Computed values

trigonal BaSrSiO₄ (P3m1, no. 156) by hybrid DFT (HSE06) -> theoretical least direct gap 5.92 eV
tetragonal MnFePd₃ (I4₁/amd, no. 141) by DFT (r2SCAN) -> largest atomic moment 4.05 μB, magnetisation 0.00 T, size of the spin polarisation at Fermi level 0.0 %, lead of parallel spins over the best other order -91.6 meV per magnetic atom
rhombohedral Fe₂SeS₃ (R-3, no. 148) by DFT (r2SCAN) -> density 5.71 g/cm³, energy above competing phases 61 meV/atom, cohesive energy 3.86 eV/atom
vacancy-ordered double perovskite Rb2PdBr6 (Fm-3m) by optB86b-vdW -> energy of formation -1.03 eV/atom